We ran DFT (PBE) on Se substituting for Sb (3-fold site) in InB3P2Sb2 (Pm) (25% Se) and found that its unit-cell edge length a is 5.553 angstrom, its length of lattice vector b is 3.296 angstrom, its unit-cell edge length c is 8.258 angstrom, its mean distance between the dopant and its 2 nearest neighbours is 2.028 angstrom and its change in average atomic volume is -0.761 %.